First-principles data

[r2SCAN molecular dynamics] hydrogen-terminated silicon (100)-(2×1) with singly capped dimer atoms, modified by adding 3.4 × 10¹⁴ cm⁻² of HCl, recoil ejection of H from the surface, H recoil perpendicular to and away from the surface, site 2.10 Å below the outermost atom, 1 H–Si surface bond, cell area 1.18 nm², 0 K (remark: not checked against measurements): outward kinetic energy of escaped hydrogen (estimated, 3.711 eV recoil) = 0.10 eV, outward kinetic energy of escaped hydrogen (estimated, 5.193 eV recoil) = 1.63 eV